Simulation summary

Crystal & Case & Theory & C33 (clamped-ion) [GPa] \\
\hline
(Na, In)-codoped w-ZnO with Na on 25% and In on 25% of cation sites & zero pressure, one Zn$_{24}$Na$_{12}$In$_{12}$O$_{48}$ SQS, single-domain state & r2SCAN+rVV10 & 231 \\